DFT results

r²SCAN gives Co₃Pd (P4/mmm) an a of 2.609 angstrom and a c-axis length of 7.056 angstrom.
r²SCAN predicts that Si substituting for Ge in HfTaGe (I4/mmm) (1 in 10) has a ΔE_sub of -0.23 eV.
HSE06 gives Hf₂TiIrO₈ (Cmm2) a net magnetic moment μ of 0.08 μB per atom.
r²SCAN predicts that Cd substituting for Bi in rhombohedral Bi (R-3m) (1 in 32) has an a of 4.517 angstrom, a c-axis length of 12.42 angstrom, an avg. dopant–NN distance (6 neighbors) of 3.378 angstrom and an atomic volume change ΔΩ/Ω_0 of -0.553 %.
HSEsol+SOC predicts that the (100) surface plane of InAl₄P₄As (Imm2) (7.9 Å slab) (remark: doubtful: it includes the strain energy of another functional's geometry) has a γ_surf of 0.92 J/m^2.
r²SCAN gives Te substituting for Zn in zinc-blende ZnS (F-43m) (1 in 16) an a of 5.455 angstrom, an avg. dopant–NN distance (4 neighbors) of 2.782 angstrom and an atomic volume change ΔΩ/Ω_0 of 3.697 %.
HSE06 gives B replacing Sn in chalcopyrite-type ZnSnP₂ (1/10 substitution) a computed max. energy gap near E_F of 1.832 eV and a computed ε(lowest unoccupied) − ε(highest occupied) of 0.000 eV. As measured, undoped ZnSnP2 (I-42d) has a band gap of 1.45 eV (298 K).
PET-OMat-S (machine-learned potential) predicts that Sb₂AsS₂ (C2/m) (remark: doubtful: it includes the strain energy of another functional's geometry) has an E_form of -0.15 eV/atom.
HSE06 gives neutral Cu at an interstitial site in MgZn₅S₄Se₂ (Cm) (supercell of 24 atoms) a computed max. energy gap near E_F of 2.415 eV and a computed ε(lowest unoccupied) − ε(highest occupied) of 0.000 eV.
optB86b-vdW predicts that C15 HfFe2 (Fd-3m) has a D(E) averaged from about 0.4 eV below to about 0.4 eV above E_F of 0.919 states/eV per atom, a spin polarization near the Fermi level of -12.78 % and a max. atomic spin moment m_s of 1.742 μB.
optB86b-vdW gives the (10-10) surface plane of Ca₂SnTe₃ (P-3m1) (11.6 Å slab) an IP of 3.88 eV.
HSE03 predicts that the (010) surface plane of GaAlAsSb (Cm) (8.0 Å slab) (remark: doubtful: it includes the strain energy of another functional's geometry) has a γ_surf of 0.42 J/m^2.
PBEsol+SOC predicts that Ta replacing Ag in delafossite AgAlO₂ (R-3m) (1/7 substitution) has a net magnetic moment of the simulation cell (spin only) of 1.99 μB and a largest orbital moment magnitude on any atom of 0.115 μB.
r²SCAN gives the (10-10) surface plane of TaIrRh (P6₃/mmc) (11.4 Å slab) a γ_surf of 2.50 J/m^2.
r2SCAN+SOC gives the (100) surface plane of Cs₂PdHgCl₆ (I4/mmm) (11.1 Å slab) (remark: doubtful: it includes the strain energy of another functional's geometry) a γ_surf of 0.19 J/m^2.
GGA-PBEsol predicts that the (101) surface plane of Sc₄ZrCu₅ (P4/mmm) (12.6 Å slab) has a D(E) averaged from about 0.2 eV below to about 0.2 eV above E_F of 1.013 states/eV per atom.